First-principles data

transition-state theory on HSE06-D3(BJ)//r2SCAN+rVV10 predicts that pentakis(dimethylamido)tantalum adsorbed on methylated amorphous SiO2 with 2.8 Si-CH3/nm² and 1.4 OH/nm² (model of SiOCH) (1.45 nm² slab cell, gas phase at 10 Pa) (remark: not checked against measurements; one patch of a glass that a learned potential made; the slab may have a lower form) has a base-10 logarithm of the equilibrium fractional coverage of the intact adsorbate at 250 °C, without reactions of -6.6.